Calculated properties

RPA@r2SCAN gives Ti2NbMoN2 (P4mm) (remark: doubtful: the cells may differ in a second way, such as a distortion that only some of them made, so their differences needn't come from the stated change) an energy relative to the composition-weighted average of TiMoN and TiNbN in their P4/nmm forms of 38.50 meV per atom.